{"compound": "non-crystalline In–Ga–Zn oxide with [In]:[Ga]:[Zn] = 4:1:1", "system": "O atom (bonded to 2 In and 1 Ga; 2.96 Å from the defect) at interstitial H (charge -1; as H on metal; nearest metals In at 1.8 Å, In at 2.1 Å, Zn at 2.2 Å, Zn at 2.8 Å and Ga at 3.0 Å)", "method": "HSE06 on r2SCAN geometries", "remark": "such values missed their lab check; a learned potential made the glass; the structure isn't a minimum in HSE06; usually not the lowest form at this charge", "oxygen-17 quadrupolar coupling C_Q [MHz]": 5.34}
{"compound": "N on O's site in amorphous In-Zn oxide (In:Zn = 1:2)", "system": "at an O site originally bonded to In at 2.11 Å, In at 2.13 Å, In at 2.26 Å, In at 2.32 Å", "method": "HSE06 (relaxed in HSE06)", "remark": "a learned potential made the glass; not checked against measurements, and a related check on crystals missed; one site in one model", "(0/−) defect level below the bottom of the conduction band [eV]": 1.21, "(0/−) defect level above the top of the valence band [eV]": 0.91}
{"compound": "wurtzite BeO", "space_group": "#186", "system": "H_O center", "method": "HSE06", "nearest-neighbor H-Be distance (charge state +1) [Å]": 1.78, "H displacement from the ideal lattice site, charge state +1 [Å]": 0.04, "nearest-neighbor H-Be distance (charge state -1) [Å]": 1.37, "H displacement from the ideal lattice site, charge state -1 [Å]": 1.71}
{"compound": "low-density a-InGaZnO₄ model with ρ = 5.53 g·cm⁻³", "system": "O atom (neighbours Ga at 1.86 Å (which has 4 O), Zn at 1.86 Å (4 O), Ga at 1.90 Å (4 O)), defect-free, melt-quenched sample 6", "method": "HSE06 ΔSCF on r2SCAN geometries", "remark": "not checked against measurements; a learned potential made the glass", "O 1s binding energy relative to the average for oxygen in the defect-free film [eV]": -0.13}
{"compound": "Ru adatom at a close-packed Ir(100) step", "method": "transition-state theory on r2SCAN+rVV10", "remark": "this method missed its lab check on barriers; functionals disagree on its spin", "rate constant k(25 °C) per path for descent of the step by hopping [s⁻¹]": 2e-13, "rate constant k(100 °C) per path for descent of the step by hopping [s⁻¹]": 2.3e-08, "rate constant k(250 °C) per path for descent of the step by hopping [s⁻¹]": 0.014, "rate constant k(400 °C) per path for descent of the step by hopping [s⁻¹]": 22}
{"compound": "6-cation-layer unsupported (101) slab of polar Pmn2_1 HfO₂", "system": "positive termination with F⁻ attached, negative termination with O substituted by F, 1 of each per 26 Å² in-plane cell, indices in the 3.4 × 5.1 × 3.8 Å basis", "method": "HSE06 on r2SCAN+rVV10 geometries", "remark": "not checked against measurements; it may have no barrier to the lower form; only metastable", "vacuum level step across the film (positive-polarization side minus negative-polarization side) [eV]": 0.09}
{"compound": "surface reaction SiBrCl(a) → SiCl(a) + Br(a) on the Si termination of HfSi(210) (unit cell axes b < c < a)", "method": "harmonic transition-state theory on rev-vdW-DF2", "remark": "this method missed its lab check on barriers", "log10 of the forward rate constant in s⁻¹ at 200 °C": 11.7, "log10 of the forward rate constant in s⁻¹ at 300 °C": 11.9, "log10 of the forward rate constant in s⁻¹ at 400 °C": 12.0, "log₁₀(k_−1/s⁻¹), reverse step, per site with θ = 1 for each reacting adsorbate, T = 300 °C": 9.9}
{"compound": "interstitial C impurity in the subsurface of Mo(321) (stepped)", "system": "1.8 carbon atoms per nm², in the most stable of the sites lying up to 2.15 Å under the surface", "method": "rev-vdW-DF2", "remark": "this method missed its lab check on pure metals", "E_abs(C) relative to gas-phase CH₄ minus 2 H₂ (negative = energetically favorable) [eV]": 1.69, "energy relative to the adsorbed state C* [eV]": 0.70}
{"compound": "the gas-phase dissociative ionization e⁻ + SiF(OEt) → SiF⁺ + OEt + 2 e⁻", "method": "r2SCAN-D4//ωB97X-D3(BJ)", "remark": "not checked against measurements; a structure keeps a stray imaginary mode", "thermodynamic threshold energy at 0 K [eV]": 12.28}
{"compound": "bare NiAl(110)", "system": "Br atom (in Br3Si; bonded to Si; one of 2 alike) of reacted SiBr4 (split into Br3Si (on Al and Ni) and Br (on Al and Ni)), coverage 1.08 per nm²", "method": "r2SCAN ΔSCF on r2SCAN+rVV10 geometries", "remark": "its lab check passed, but had no case like this; other products may be lower", "E_B(Br 3d5/2) (E_F = 0, calibrated to one experimental line) [eV]": 69.26}
{"compound": "gas-phase ligand exchange Ir(C2H4)2Cp + AlH3 → IrH(C2H4)2 + AlH2Cp", "method": "transition-state theory with Eckart tunneling on ωB97M-V//ωB97X-D3(BJ)", "remark": "not checked against measurements; one step's saddle wasn't found in DFT", "log10 of the ratio of reaction rate to collision rate at 100 °C in the high-pressure limit": -13.1, "log10 of the ratio of reaction rate to collision rate at 200 °C in the high-pressure limit": -9.9, "log10 of the ratio of reaction rate to collision rate at 300 °C in the high-pressure limit": -8.5, "log10 of the ratio of reaction rate to collision rate at 400 °C in the high-pressure limit": -7.8}
{"compound": "NiSi", "space_group": "#62", "system": "B randomly substituted for Si, c = 6.2/100 per lattice site, or 12% relative to Si sites only", "method": "PBEsol", "remark": "a cell changed shape, which a film might not allow", "Fermi-level DOS per atom [states/(eV atom)]": 0.27}
{"compound": "Pd₃Tl₂S₂", "space_group": "#166", "system": "relaxed using the r2SCAN functional", "method": "LAK + Boltzmann transport with a constant mean free path", "remark": "the same calculation in r2SCAN missed its lab check", "effective carrier density derived from the magnitude of the averaged Hall coefficient at 295 K [×10²² cm⁻³]": 1.27, "μ_H/λ at 295 K (mean free path λ in nm) [cm²/(V s)]": 2.02}
{"compound": "GaAs", "space_group": "F-43m", "system": "coherent twin boundary on (111), a rotation twin, under 3% compressive strain along the plane's normal, counting the work against that constant stress, repeated every 35 Å", "method": "TASK on r2SCAN geometries", "remark": "not checked against measurements; a shift away from the gap comes only from the repetition", "computed bandgap narrowing [eV]": 0.050, "VBM shift relative to the perfect crystal [eV]": -0.006, "conduction band minimum relative to that of the pristine bulk [eV]": -0.055}
{"compound": "decomposition of surface-bound SiHCH₃ to surface-bound SiCH₃ and hydrogen adatom on Co(0001)", "method": "RPBE//rev-vdW-DF2", "forward barrier E_a,fwd, referenced to the adsorbed reactant [eV]": 0.02}
{"compound": "alpha-Al2O3", "space_group": "R-3c", "system": "C on Al's site, charge +1, atom: Al with 6 O at 1.79 to 2.26 Å, 3.1 Å from the defect", "method": "HSE06 ΔSCF on r2SCAN geometries", "remark": "such values missed their lab check, which had only other elements", "Al 2p core-level shift relative to the perfect crystal [eV]": 0.67}